Simulation summary

crystal, space group, system, method, remark, largest spin moment on one atom [μB]
KCr3S5, C2/m, -, r2SCAN meta-GGA, not the ground state, 2.930
V2AgO6, P-1, -, TASK, -, 0.474
CuTa2O6, Imm2, -, r2SCAN meta-GGA, -, 0.665
BaLaNiBiO6, Cm, "neutral vacancy on the O sublattice (site 3 of 4), periodic cell with 30 atoms", r2SCAN+rVV10, -, 1.612